According to DFT (PBEsol), rhombohedral Ag2CdSnBr6 [R3] has a static permittivity of 16.7.